First-principles data

compound & case & theory & remark & ground-state Bader charge of C [e] & q$_{Bader}$(C) with the core hole (hole charge included) [e] & change in adsorbate Bader electron population from the ground state to the core-hole state (overestimates electron transfer) \\
\hline
dried amorphous SiO2, with strained, exposed Si and 1.4 free OH per nm² & C atom (in C2H4; bonded to 2 H and C, and to O of the surface) of reacted C2H4 (inserted into a surface Si-O bond), coverage 0.69 per nm² & r2SCAN on r2SCAN+rVV10 geometries & one small patch, and a learned potential made the glass; the surface is metastable, as it has a lower form; other products may be lower & 0.47 & -0.57 & 0.63 \\